Simulation summary

Crystal	Space group	Case	Method	Remark	Result	experiment
trigonal AgAlS₂	No. 156	biaxially strained by -2.4% in the (112̄0) plane, cell otherwise fixed	WC	-	ΔE vs. the undeformed cell 15.85 meV per atom; avg. in-plane stress (+ = tension) -6.189 GPa	-
tetragonal Sc₃Pd₂Au	No. 123	constrained to the Sc₃Pd₂Ni lattice	HSE	-	N(E) within ~0.2 eV of E_F 0.480 states/eV per atom	-
monoclinic PbCdSSe	No. 12	-	SevenNet-0 (machine-learned potential)	-	lowest ω_opt(Γ) (< 0 if imaginary) 17.38 cm⁻¹	-
cubic Li₄HF₃	No. 221	-	r2SCAN+D4	-	electron band mass 1.24 m₀	-
tetragonal ZrAg₅	No. 123	-	EAM (force field)	-	V/N 18.2 Å³ per atom	-
tetragonal AgCuZn₄	No. 123	-	r²SCAN	-	ρ_calc 7.205 g cm⁻³; average nearest-neighbor distance ⟨d_NN⟩ 2.495 Å; lattice parameter a 3.824 Å; c-axis lattice parameter 6.824 Å; average distance from the Zn site to its 9 nearest neighbors 2.686 Å	-
tetragonal LaNiRuSn₂	No. 119	-	r²SCAN	-	lowest ω_opt(Γ) (< 0 if imaginary) 80.68 cm⁻¹; basal-plane resistivity due to electron-phonon scattering at 300 K 52.11 μΩ·cm; phonon-limited resistivity along the c axis at 300 K 29.99 μΩ·cm; electron-phonon coupling strength λ 0.433; average distance an electron travels between collisions at 300 K 4.333 nm	-
orthorhombic Mg₂CdZnTe₄	No. 25	strained +1.12% in shear between [010] and [100]	HSE	-	computed minimum direct energy gap 2.371 eV	-
trigonal NiCu₃Ag₂	No. 164	uniaxial [0001] strain of +2%	PET-OMAD-S (machine-learned potential)	-	lowest ω_opt(Γ) (< 0 if imaginary) 45.83 cm⁻¹	-
orthorhombic RbNaAuSb	No. 40	-	r²SCAN	doubtful	electron band mass 0.37 m₀	-
tetragonal Ga₂S₂Te	No. 109	uniaxial [100] strain of +1.5%	r²SCAN	-	ε_s 8.4	-
trigonal RbNaPtC₂	No. 156	-	GGA-PBEsol	-	G_VRH 16.94 GPa; VRH Young's modulus 45.12 GPa; elastic stiffness constant C11 37.99 GPa; elastic stiffness constant C12 20.53 GPa; elastic stiffness constant C13 13.19 GPa	-
orthorhombic W₂TiCr₃	No. 38	-	MACE-MPA-0 (machine-learned potential)	-	V/N 13.9 Å³ per atom	-
β-GaS	-	uniaxial [0001] strain of -2.25%	HSE06+D3(BJ)	-	computed minimum direct energy gap 2.576 eV	unstrained GaS (hexagonal, P63/mmc): smallest direct gap 3.05 eV
half-Heusler ScPtSb	-	-	TM	-	V/N 21.0 Å³ per atom	-
monoclinic InGa₂P₃	No. 12	-	HSE	-	computed minimum direct energy gap 1.482 eV	-